Computed values

Calculations on CH4 adsorbed on Si-terminated PtSi(011) (axes b < a < c) precovered with 3.8 CH3 per nm² (lateral cell area: 1.58 nm²) with rev-vdW-DF2 yield a Bader charge on the adsorbate (net) of -0.02 e, an adsorbate-induced work function change of 0.01 eV and a highest-frequency harmonic mode of the adsorbate of 3047 1/cm. Calculations on HfI4 + SiH(CH3)3 → HfHI3 + SiI(CH3)3 (gas-phase ligand exchange) with ωB97M-V//ωB97X-D3(BJ) (remark: not checked against measurements) yield an enthalpic barrier at 298 K from infinitely separated reactants along the singlet reaction path of 90.2 kJ mol⁻¹.